Calculated properties

Within ωB97X-D3(BJ), the gas-phase silylation AlCl3 + SiHCl3 → Al(SiCl3)Cl2 + HCl is found to have an entropy change of the reaction at 298 K and 1 bar of -3.8 J/(mol K) and a ΔZPE_rxn of -6.8 kJ mol⁻¹. the gas-phase reaction MoOCl4 + HI → MoOCl3I + HCl was studied in ωB97X-D3(BJ), where its entropy change of the reaction at 298 K and 1 bar equals 12.0 J/(mol K) and its ΔZPE_rxn equals 1.6 kJ mol⁻¹.